{"compound": "reaction HI* → H* + I* on Mo(110) precovered with 1.1 PhMe per nm²", "system": "slab area 1.75 × 10⁻¹⁴ cm² per cell", "method": "rev-vdW-DF2", "I-H distance in the transition state (breaking bond) [Å]": 1.83, "magnitude of the transition state's imaginary frequency (rigid slab) [cm-1]": 140, "net Bader charge on the adsorbate in the transition state [e]": -0.28, "zero-point correction to the forward barrier [eV]": -0.04}